With DFT (PBE), we obtain for Ba₄Zn₃CdO₄Se₄ in #6 (remark: doubtful) a hole effective mass mh* harmonically averaged over directions of 0.629 m_0.
Calculations on HfSnW₂O₁₀ in #6 with DFT (PBEsol) yield a hole effective mass mh* harmonically averaged over directions of 2.142 m_0 and a ΔH_mix relative to SnWO₅ (Pm) and HfWO₅ (Pm) of 12.81 meV/atom.
Calculations on NaLiCu₂TiSe₄ in #111 with DFT (PBEsol) (remark: doubtful) yield a hole effective mass mh* harmonically averaged over directions of 0.640 m_0.
Calculations on BaPbHf2O6 in P4/mmm with DFT (r2SCAN) (remark: doubtful) yield a hole effective mass mh* harmonically averaged over directions of 0.595 m_0.
With rev-vdW-DF2, we obtain for Ge4SSe3 in Pm a hole effective mass mh* harmonically averaged over directions of 0.537 m_0, a Voigt–Reuss–Hill shear modulus of 18.54 GPa, a VRH Young's modulus of 46.04 GPa and a ν_VRH of 0.242.
With LDA (VWN), we obtain for a two-dimensional crystal of hexagonal molybdenum ditelluride (1 monolayer) a hole effective mass mh* harmonically averaged over directions of 0.667 m_0.
With DFT (PBEsol), we obtain for CsRbKScH₆ in #216 a hole effective mass mh* harmonically averaged over directions of 1.243 m_0.
With PBE+D3(BJ), we obtain for a two-dimensional crystal of Mo₂SSe₃ in #11 (1 monolayer) a hole effective mass mh* harmonically averaged over directions of 0.662 m_0.
With PBE+D3, we obtain for Al₂PAs in #160 a hole effective mass mh* harmonically averaged over directions of 0.277 m_0.
With PBE+D3(BJ), we obtain for ScInSe₃ in #156 a hole effective mass mh* harmonically averaged over directions of 0.401 m_0, a Voigt–Reuss–Hill shear modulus of 16.92 GPa, a VRH Young's modulus of 44.04 GPa, a stiffness matrix element C11 of 78.32 GPa and a stiffness matrix element C12 of 28.64 GPa.
With optB88-vdW, we obtain for a two-dimensional crystal of 2H-tungsten ditelluride in #194 (1 monolayer) a hole effective mass mh* harmonically averaged over directions of 0.429 m_0.
Calculations on a two-dimensional crystal of BiSbS₃ with LAK yield a hole effective mass mh* harmonically averaged over directions of 1.171 m_0.
Calculations on Sn₂SiGeO₈ in #6 with DFT (PBE) yield a hole effective mass mh* harmonically averaged over directions of 1.619 m_0 and a ΔH_mix relative to SnSiO₄ (Pmn21) and SnGeO₄ (Pmn21) of 3.203 meV/atom.
With DFT (PBE), we obtain for Al₅InAs₃P₃ in #1 a hole effective mass mh* harmonically averaged over directions of 0.275 m_0.
With RPBE, we obtain for CdAgAsO₄ in #63 (remark: doubtful: the gap is so narrow that the bands may be inverted) a hole effective mass mh* harmonically averaged over directions of 1.708 m_0.
With vdW-DF-cx, we obtain for GaSc3B2N6 in Cm a hole effective mass mh* harmonically averaged over directions of 1.027 m_0.
Calculations on LuAP (LuAlO₃) in #155 with DFT-LDA yield a hole effective mass mh* harmonically averaged over directions of 1.609 m_0.
Calculations on Y₂ScInN₄ in #12 with DFT (r2SCAN) yield a hole effective mass mh* harmonically averaged over directions of 0.641 m_0.
Calculations on NaLi₃Ge₈N₁₂ in #8 with DFT (PBE) yield a hole effective mass mh* harmonically averaged over directions of 2.946 m_0 and a ΔH_mix relative to LiGe₂N₃ (Cmc21) and NaGe₂N₃ (Cmc21) of 10.72 meV/atom.
Calculations on Zn₅S₄Te in #119 with optB86b-vdW yield a hole effective mass mh* harmonically averaged over directions of 0.464 m_0.
Calculations on half-Heusler ScPtSb in F-43m with DFT (PBEsol) yield a hole effective mass mh* harmonically averaged over directions of 0.225 m_0, a Voigt–Reuss–Hill shear modulus of 58.87 GPa, a VRH Young's modulus of 152.7 GPa, a stiffness matrix element C11 of 189.4 GPa, a stiffness matrix element C12 of 93.11 GPa and a stiffness matrix element C44 of 67.34 GPa.
With PBE+D3(BJ), we obtain for Mg₂SnPbO₄ in #107 a hole effective mass mh* harmonically averaged over directions of 0.821 m_0 and a highest phonon frequency at q = 0 for the cell used in the calculation of 605.5 cm^-1.
With DFT (PBE), we obtain for Sn₄SiGe₃O₁₆ in #44 a hole effective mass mh* harmonically averaged over directions of 1.539 m_0 and a highest phonon frequency at q = 0 for the cell used in the calculation of 788.7 cm^-1.
Calculations on MgZnIn₄O₈ in #216 with r2SCAN+D4 (remark: doubtful) yield a hole effective mass mh* harmonically averaged over directions of 1.649 m_0.
Calculations on ScAl₄GaN₆ in #8 with DFT (PBEsol) (remark: doubtful) yield a hole effective mass mh* harmonically averaged over directions of 0.634 m_0.
With DFT-LDA, we obtain for CaCdSn₂O₆ in #146 a hole effective mass mh* harmonically averaged over directions of 2.326 m_0.
With BLYP, we obtain for HfTi₂SiO₈ in #6 a hole effective mass mh* harmonically averaged over directions of 1.936 m_0.
With rVV10, we obtain for Lu2O3 in R-3c a hole effective mass mh* harmonically averaged over directions of 1.436 m_0.
Calculations on Mg₆SSe₂Te₃ in #8 with GLLB-SC yield a hole effective mass mh* harmonically averaged over directions of 0.696 m_0.
With DFT-LDA, we obtain for In3AlAsP2Sb in Ima2 (remark: doubtful: the gap is so narrow that the bands may be inverted) a hole effective mass mh* harmonically averaged over directions of 0.078 m_0.
With DFT-LDA, we obtain for Hf₂TiSnO₈ in #3 (remark: doubtful) a hole effective mass mh* harmonically averaged over directions of 3.760 m_0.
Calculations on Sn3SiO8 in C2 with mBJ yield a hole effective mass mh* harmonically averaged over directions of 2.671 m_0.